According to LDA (VWN), Nb6MnMg [Pm-3] (-1.6% uniaxial strain along [111]) (remark: doubtful: the average over energy may be far from the value at the Fermi level itself, and can even change the other way) has a density of states within about 0.2 eV of the Fermi level of 0.766 states/eV per atom.

According to r2SCAN+D3(BJ), Zr₃GeAs [Cmcm, orthorhombic] has a density of states within about 0.2 eV of the Fermi level of 0.665 states/eV per atom.

At the PBEsol level, Co₃RhAl₄ [Im3̄m, cubic] shows a density of states within about 0.2 eV of the Fermi level of 0.412 states/eV per atom, a shear modulus (Hill average) of 116.5 GPa, a Young's modulus (Hill average) of 292.1 GPa, an elastic constant C11 of 313.1 GPa, an elastic constant C12 of 139.6 GPa and an elastic constant C44 of 142.0 GPa.

At the TPSS level, TaNb₂Si₂ [P4/mbm, tetragonal] shows a density of states within about 0.2 eV of the Fermi level of 0.605 states/eV per atom.

According to rev-vdW-DF2, In₃S₄ [C2/m, monoclinic] (at the lattice parameters of Bi₃S₄) has a density of states within about 0.2 eV of the Fermi level of 0.201 states/eV per atom.

According to r2SCAN, MgInSnSb [P4mm] (+1.5% uniaxial strain along [001]) (remark: doubtful) has a density of states within about 0.2 eV of the Fermi level of 0.360 states/eV per atom and a mean Fermi velocity of 9.980 10⁵ m/s.

According to r2SCAN, ordered Sb₃Te₀.₅Se₁.₅ [Pm, monoclinic] (biaxially strained by +1.2% in the (100) plane) has a density of states within about 0.2 eV of the Fermi level of 0.395 states/eV per atom, an energy relative to the unstrained cell of 1.627 meV/atom and a mean in-plane stress, positive in tension of 0.738 GPa.

At the PBEsol level, Hf₂Ti₂PdCu [Cmmm, orthorhombic] (-3.6% equibiaxial strain in (001), other strain components zero) shows a density of states within about 0.2 eV of the Fermi level of 0.607 states/eV per atom, an energy relative to the unstrained cell of 46.72 meV/atom and a mean in-plane stress, positive in tension of -13.08 GPa.

At the HSE06 level, HfTiMoPd [P4mm, tetragonal] (biaxially strained by +3.6% in the (001) plane) shows a density of states within about 0.2 eV of the Fermi level of 0.524 states/eV per atom and a mean Fermi velocity of 5.418 10⁵ m/s.

According to rev-vdW-DF2, Pt3S2Se2Te2 [P3m1] (-1.5% uniaxial strain along [11-20]) has a density of states within about 0.2 eV of the Fermi level of 0.315 states/eV per atom, an energy relative to the unstrained cell of 1.625 meV/atom and a uniaxial stress, positive in tension of -1.665 GPa.

According to SCAN, V₆GaIr [Pm3̄, cubic] has a density of states within about 0.2 eV of the Fermi level of 0.882 states/eV per atom.

According to r2SCAN+rVV10, IrO₂ [P4₂/mnm, tetragonal] has a density of states within about 0.2 eV of the Fermi level of 0.464 states/eV per atom.

According to PBEsol, Ba₃Au₄In₂ [C2/m, monoclinic] has a density of states within about 0.2 eV of the Fermi level of 0.665 states/eV per atom.

At the BLYP level, Pt₂Si₃ [P3̄m1, trigonal] (at the lattice parameters of Pt₂Al₃) shows a density of states within about 0.2 eV of the Fermi level of 0.488 states/eV per atom.

According to MS-PBEl, VGe₂ [I4/mmm, tetragonal] has a density of states within about 0.2 eV of the Fermi level of 0.423 states/eV per atom and a mean Fermi velocity of 4.982 10⁵ m/s.

According to HSE06, Sn₂Te₃ [R3̄m, rhombohedral] has a density of states within about 0.2 eV of the Fermi level of 0.307 states/eV per atom.

At the LDA level, Hf₂Mg₂C [R3̄m, rhombohedral] shows a density of states within about 0.2 eV of the Fermi level of 0.425 states/eV per atom.

At the HSE06 level, Cu₄Sn [R3̄m, rhombohedral] shows a density of states within about 0.2 eV of the Fermi level of 0.231 states/eV per atom.

At the HSE06 level, Ti₂Pt₃Ni₃ [Pmmm, orthorhombic] (uniaxially strained by +1% along [010]) (remark: doubtful: the average over energy may be far from the value at the Fermi level itself, and can even change the other way) shows a density of states within about 0.2 eV of the Fermi level of 0.146 states/eV per atom.

At the vdW-DF level, ZrPt₆Ag [P4/mmm, tetragonal] (biaxially strained by -2.4% in the (001) plane) shows a density of states within about 0.2 eV of the Fermi level of 0.800 states/eV per atom.

According to TM, Pt3Fe2Co [Pmm2] has a density of states within about 0.2 eV of the Fermi level of 0.741 states/eV per atom, a spin polarisation near the Fermi level of -56.78 % and a largest spin moment on one atom of 2.846 μB.

At the PBEsol level, RhGa₂ [P4/mmm, tetragonal] shows a density of states within about 0.2 eV of the Fermi level of 0.465 states/eV per atom and a mean Fermi velocity of 6.834 10⁵ m/s.

According to rev-vdW-DF2, W₂CrTe₄Se₂ [P3m1, trigonal] has a density of states within about 0.2 eV of the Fermi level of 0.351 states/eV per atom, a spin polarisation near the Fermi level of 61.10 % and a largest spin moment on one atom of 2.353 μB.

According to OFR2, ZrTa₃Ga₂ [Fmm2, orthorhombic] has a density of states within about 0.2 eV of the Fermi level of 0.506 states/eV per atom.

According to LDA, delta′-NbN [P6₃/mmc, hexagonal] has a density of states within about 0.2 eV of the Fermi level of 0.211 states/eV per atom and a mean Fermi velocity of 4.441 10⁵ m/s.

At the PBEsol level, Pt₅InGe [P4/mmm, tetragonal] (biaxially strained by -0.75% in the (001) plane) shows a density of states within about 0.2 eV of the Fermi level of 0.451 states/eV per atom, an energy relative to the unstrained cell of 1.627 meV/atom and a mean in-plane stress, positive in tension of -2.201 GPa.

At the r2SCAN-L level, Mn6Bi2P [P-62m] (no spin) shows a density of states within about 0.2 eV of the Fermi level of 2.368 states/eV per atom.

At the PBEsol level, Ba₂CdIn₇ [P4̄m2, tetragonal] shows a density of states within about 0.2 eV of the Fermi level of 0.332 states/eV per atom.

At the PBEsol level, Hf₃Cr₂C₂N₃ [R3m, rhombohedral] shows a density of states within about 0.2 eV of the Fermi level of 0.416 states/eV per atom, a spin polarisation near the Fermi level of 26.70 % and a largest spin moment on one atom of 2.229 μB.

According to AM05, FeCo₂InN [P4/mmm, tetragonal] has a density of states within about 0.2 eV of the Fermi level of 1.118 states/eV per atom, a spin polarisation near the Fermi level of -40.41 % and a largest spin moment on one atom of 1.624 μB.

At the r2SCAN level, ScHfIrCo [F4̄3m, cubic] (biaxially strained by -1% in the (110) plane) shows a density of states within about 0.2 eV of the Fermi level of 0.311 states/eV per atom, a mean Fermi velocity of 5.049 10⁵ m/s, a spin polarisation near the Fermi level of 68.87 % and a largest spin moment on one atom of 1.428 μB.

According to PBEsol, V₂CrFe [Fm3̄m, cubic] (at the lattice parameters of V₂MoFe) has a density of states within about 0.2 eV of the Fermi level of 0.573 states/eV per atom, a shear modulus (Hill average) of 88.84 GPa, a Young's modulus (Hill average) of 227.3 GPa, an elastic constant C11 of 374.4 GPa, an elastic constant C12 of 70.51 GPa and an elastic constant C44 of 61.07 GPa.